Computed values

B3LYP-D4/C-PCM with no outer waters predicts that aqueous [Ir(NH3)3(H2O)3]³⁺ (octahedral, singlet) has a length of the O–H bond to the most positive H atom of 0.974 Å, a ZPE of 520.7 kJ mol⁻¹ and a coordination number of Ir of 6.
r2SCAN+rVV10 gives Zr-doped wurtzite AlN with Zr on 6.25% of cation sites and charge-compensating vacancies on 2.08% of cation sites ((0001) film at +2% biaxial strain, one quasi-random Al44Zr3N48 cell) an average volume per cation of 21.81 Å³, a lattice parameter ratio c/a of 1.520, a u$_{avg}$ (wurtzite internal parameter) of 0.3946 and an average in-plane normal stress, (σ$_{1}$ + σ$_{2}$)/2, tension positive of 8.0 GPa.
ωB97M-V//r2SCAN+rVV10 gives AlMe3 adsorbed on α-cristobalite SiO2(101) with 4.9 F per nm² (coverage 0.61 per nm², intact) (remark: not checked against measurements; counts from the monomer, though the vapour can be largely dimers) an adsorption energy, defined as E(adsorbate/surface) − E(surface) − E(free adsorbate) of -0.53 eV.
one-shot HSE06 on r2SCAN+rVV10 orbitals and geometries predicts that a free-standing (001) film of 6 cation layers cut from polar orthorhombic (Pca21) HfO2 (polar axis c, 1×2 cell, with 2 × (OH⁻ added on the positive face and H⁺ added on the negative face), doped with 2 Sm for Hf and 1 O vacancy per 52 Å² cell, dopants in the middle layers) (remark: not checked against measurements; the doped film is only metastable) has a solution energy (taking up bixbyite Sm2O3 and giving off monoclinic HfO2) of -0.116 eV per Sm.
r2SCAN predicts that a regular Si-Si bond near the interface of nitrided SiO2 on Si(001) (1.2 Å into the Si from interface 1, total charge 0, reaction: Si-Si + H2 → Si-H + H-Si) (remark: one path at one site in one model; only H's modes are counted; not checked against measurements) has a forward-barrier shift from zero-point motion with hydrogen of -0.007 eV, a forward-barrier shift from zero-point motion with deuterium of -0.005 eV, a zero-point energy correction to the reverse barrier for hydrogen of -0.099 eV, a ΔE$_{ZPE}$,rev (D) of -0.070 eV, a reaction-energy shift from zero-point motion for ¹H of 0.092 eV and a change in reaction energy due to zero-point energy, deuterated of 0.065 eV.
HSE06 predicts that a Si dangling bond (backed by two Si and one O) with B in place of the Si near the interface of Al2O3 on Si(001) (0.6 Å into the Si from interface 2, the lower (001) face of Si against Al2O3) (remark: one site in one model; shallow levels aren't counted) has a thermodynamically stable charge state across the entire band gap of Si of 0.00 e.
r2SCAN gives polar orthorhombic (Pca21) HfO2 with Mg on 3.12% of the cation sites and compensating vacancies on 1.56% of the O sites (clamped to the polar phase's (111) plane at +2% biaxial strain, in its own lowest orientation, one quasi-random Hf31MgO63 cell) (remark: not checked against measurements) an energy relative to the polar orthorhombic Pca2_1 film of 0.0 meV per formula unit.
B2GP-PLYP-D3(BJ)//ωB97X-D3(BJ) gives the dipolar dissociation (DD) channel e⁻ + SiCl$_{2}$(NH$_{3}$) → Cl⁻ + [SiCl(NH$_{3}$)]⁺ + e⁻ (gas phase) (remark: not checked against measurements) a minimum energy thermochemically required for the reaction at 0 K of 7.03 eV.
r2SCAN with HSE06 band edges gives W on Ta's site in ferroelectric LiTaO3 [R3c] (with the pure elements as reservoirs) (remark: not checked against measurements) a defect formation energy E^f for a mid-gap Fermi level of 2.18 eV and a thermodynamically stable charge state at E$_{F}$ = E$_{VBM}$ + E$_{g}$/2 of 1 e.
PBE0-D3(BJ)//ωB97X-D3(BJ) predicts that the gas-phase dissociative ionization e⁻ + VO(OMe)3 → V(OMe)3⁺ + O + 2 e⁻ (remark: not checked against measurements) has a minimum energy thermochemically required for the reaction at 0 K of 12.48 eV.
HSE06 predicts that interstitial Ni in ZnTe [F-43m] (remark: a lower state may be missing; spin-orbit coupling matters here, and is left out; less sure for a partly filled d or f shell; this method missed its lab check) has a (0/+1) thermodynamic transition level above the valence band edge of 1.19 eV and a (0/+1) thermodynamic transition level below the conduction band edge of 1.13 eV.
HSE06 + Boltzmann transport with a constant mean free path gives Ca$_{6}$Cu$_{2}$Sn$_{7}$ [#12] (r2SCAN structure, axes b < c < a) (remark: the same calculation in r2SCAN missed its lab check; so anisotropic that a polycrystal's value can lie far from the mean; numerically unsure, as it hardly conducts in one direction) a low-field ordinary Hall constant at 295 K, averaged over field directions (positive if hole-like) of 11.5 ×10⁻¹⁰ m³/C.